Computed values

Pt(100)/Ca$_{2}$SiO$_{4}$(100) by r²SCAN+rVV10 (remark: this method failed a lab check: work of separation) -> work of separation 1.02 J m⁻²